Within r²SCAN+rVV10, PuIClF (space group No. 160) is found to have a sizes of spin moments (with spin-orbit coupling, Pu) of 4.30 μB and a net spin moment (with spin-orbit coupling) of 4.84 μB per formula unit.